orthorhombic LiOsB (Fddd) was studied in DFT (r2SCAN), where its ΔH_f equals -0.18 eV/atom.
Within DFT (r2SCAN), rhombohedral Ba2Pt9Ag2Hg6 (R-3m) (non-spin-polarized) is found to have a ΔH_f of -0.36 eV/atom.
orthorhombic Cs2Cu2SnSe4 (C222) was studied in hybrid DFT (HSE06), where its ΔH_f equals -0.76 eV/atom.
SrBe2P2 (I4/mmm) was studied in DFT (r2SCAN), where its ΔH_f equals -0.84 eV/atom.
tetragonal BaFeBr4 (P-42_1c) was studied in DFT (r2SCAN), where its ΔH_f equals -1.60 eV/atom.
Within HSEsol, cubic Cs2HgThI6 (Fm-3m) is found to have a ΔH_f of -1.31 eV/atom.
Within DFT-PBE, monoclinic Be5P4N10 (Cm) is found to have a ΔH_f of -0.83 eV/atom.
Within r2SCAN+U, Ca3Cu2Mn3O12 (P1) is found to have a ΔH_f of -2.04 eV/atom.
orthorhombic PbAl2O4 (Ama2) was studied in DFT-PBE, where its ΔH_f equals -2.46 eV/atom.
orthorhombic Ni4SnAsP2 (Pmn2_1) was studied in DFT (r2SCAN), where its ΔH_f equals -0.39 eV/atom.
Within r2SCAN+rVV10, RbRuBr3 (Pm-3m) (no spin) is found to have a ΔH_f of -0.74 eV/atom.
Within DFT (r2SCAN), orthorhombic LuPd2Al (Pnma) is found to have a ΔH_f of -0.93 eV/atom.
Within r2SCANh, rhombohedral MoF3 (R-3c) is found to have a ΔH_f of -2.70 eV/atom.
milotaite (PdSbSe) was studied in DFT (r2SCAN), where its ΔH_f equals -0.44 eV/atom.
Within DFT (r2SCAN), monoclinic H2SO4 (C2/c) is found to have a ΔH_f of -1.19 eV/atom. In experiments on H2SO4 (phase not stated), the formation enthalpy is -193.1 kcal/mol (from rhombic sulfur and gaseous elements).
orthorhombic CaTe (Cmcm) was studied in DFT-PBE, where its ΔH_f equals -1.50 eV/atom. When CaTe (B1, Fm-3m) is measured, the formation enthalpy is -263.6 kJ/mol (298.15 K).
Fe3Br5F2 (P2/m) was studied in r2SCAN+U+rVV10, where its ΔH_f equals -1.26 eV/atom.
monoclinic KMoCl6 (P2_1/m) was studied in r2SCAN+U+rVV10, where its ΔH_f equals -1.25 eV/atom.
Tl2PbSnS4 (P21) was studied in r2SCAN+rVV10, where its ΔH_f equals -0.53 eV/atom.
Within r2SCAN+rVV10, PdGeO3 (Pmma) is found to have a ΔH_f of -1.21 eV/atom.
Within r2SCAN+U, cubic SrCrO3 (Pm-3m) is found to have a ΔH_f of -2.63 eV/atom.
hexagonal NbI2Br3 (P6_3/mmc) was studied in optB86b-vdW, where its ΔH_f equals -0.61 eV/atom.
Within r2SCAN+U, orthorhombic MnCrO2(OH)2 (Fdd2) is found to have a ΔH_f of -1.78 eV/atom.
Within DFT-PBE, tetragonal YCu2O4 (I4_1/a) is found to have a ΔH_f of -1.66 eV/atom.